At the r²SCAN level, ordered CaS0.5Se0.5 [I-42d] shows a Voigt–Reuss–Hill shear modulus of 6.68 GPa, an E_VRH of 18.94 GPa, a C11 of 42.48 GPa, a C12 of 36.51 GPa and a C13 of 36.50 GPa.
According to SevenNet-l3i5 (machine-learned potential), RuPt [R-3m] has a Voigt–Reuss–Hill shear modulus of 69.53 GPa, an E_VRH of 192.8 GPa, a C11 of 366.8 GPa, a C12 of 234.6 GPa, a C13 of 218.4 GPa and a C33 of 478.7 GPa.